Computed values

Crystal	Space group	System	Method	Remark	Electron affinity [eV]
GaO	Immm	(010) surface, 4.0 Å film	HISS	-	2.31
HfZrO4	Pc	(010) surface, 10.1 Å film	DFT-PBEsol	-	3.67
W4MoS6Te4	-	2D slab	HISS	doubtful	3.38
LiGaO2	I-42d	(110) surface, 9.5 Å film	DFT-PBEsol	-	3.63